TASK predicts that an O vacancy with 2 N in place of 2 O beside it near the interface of amorphous HfO2 on amorphous SiO2 (depth in a-HfO2 = 1.2 Å, relative to interface 1) (remark: one site in one model; a metastable level in HSE06; involves a charge at which two N have bonded as N2 or its anion; a nearby site is lower; a lower state of another sort isn't counted; the defect moves or rebonds away from this site; includes a wider rearrangement of the stack; an unsure charge correction; the same calculation in HSE06 missed its lab check) has a trap energy ET − EV for the +4/+3 transition, with respect to the a-HfO2 valence band of 1.97 eV.